First-principles data

r2SCAN run on Ba16AgHf3O24(01-1) slab (space group #2) finished: surface energy = 0.68 J/m2
r2SCAN run on Sr2Nb2O7 (space group Cmcm), (010) surface finished: surface energy = 0.51 J/m2